Simulation summary

Within r2SCAN+rVV10, NiKSb [P6₃/mmc, #194] is found to have a net moment of 0.00 μB per atom.

TaHfLuO₆ [C2/c, #15] was studied in GGA-PBE, where its net moment equals 0.00 μB per atom.

FeAlF5 [Immm] was studied in GGA-PBE, where its net moment equals 0.00 μB per atom.

CsP [P2₁2₁2₁, #19] was studied in r2SCAN+rVV10, where its net moment equals 0.00 μB per atom.

LiFePt2 [P4/mmm] was studied in GGA-PBE, where its net moment equals 0.00 μB per atom.

AgPN2 [I-42d] was studied in r2SCAN+rVV10, where its net moment equals 0.00 μB per atom.

Within r²SCAN, Ga₅Au₃La₂ [P4mm, #99] is found to have a net moment of 0.00 μB per atom.

Within r2SCAN+U, Ti₂LiCl₆ [C2/m, #12] (remark: the magnetic order is undecided) is found to have a net moment of 0.33 μB per atom.